Simulation summary

r²SCAN gives InGa3AsSb3 [Cm] (external pressure of 6 GPa) a unit-cell parameter a of 6.102 Å, a lattice parameter b of 5.346 Å, a c of 10.54 Å, a mass density of 7.388 g/cm³, a nearest-neighbor distance averaged over all atoms of 2.708 Å and a shortest Ga nearest-neighbour distance of 2.593 Å. M06-SX gives MgY2Se4 [R-3m] a calculated band gap of 2.61 eV. MACE-MPA-0 (machine-learned potential) gives Nb2Ru [P-3m1] (remark: without LO-TO splitting) a highest-frequency Γ mode without LO–TO splitting of 236 1/cm. PBEsol+D3(BJ) gives B1 CdS (ε_[001] = +4.5%, uniaxial) a calculated band gap of 0.00 eV. Measurements on unstrained CdS (phase not stated) find a band gap of 2.42 eV (direct, bulk). BEEF-vdW gives SrMg3S4 [Cmmm] an electron effective mass of 0.35 m_0. r²SCAN predicts that MgSe [Pmmn] has a unit-cell parameter a of 4.226 Å, a lattice parameter b of 13.01 Å, a c of 6.146 Å, a mass density of 3.044 g/cm³ and a nearest-neighbor distance averaged over all atoms of 2.562 Å. Experimentally, MgSe (rock salt, Fm-3m) has a density of 4.2 g/cm³. PBEsol predicts that PbWF6 [Fm-3m] has a bulk modulus K of 51 GPa. r²SCAN predicts that Sc2HfN [Immm] has a first-shell N bond distance (max.) of 2.244 Å. PBEsol+DMFT predicts that Zr3MnO [Pm-3m] (ε_[110] = -3%, uniaxial) has a largest persistent d-electron local moment in the paramagnet of 3.531 μB and a highest instantaneous on-site magnetic moment of the d electrons of 3.696 μB. HSE06+D3(BJ) gives Hf2NbSe2Te4 [P3m1] (ε_[11-20] = +1.5%, uniaxial) a DOS within ~0.2 eV of E_F of 0.330 states/eV per atom, a ΔE vs. the undeformed cell of 1.435 meV per atom and an axial stress under uniaxial loading (tensile positive) of 1.288 GPa. PBEsol predicts that Sr2PdPtGe6 [Amm2] has a V/N of 20.2 A^3/atom. PBEsol predicts that LaNiO3 [Imma] (remark: without LO-TO splitting) has a highest-frequency Γ mode without LO–TO splitting of 606 1/cm.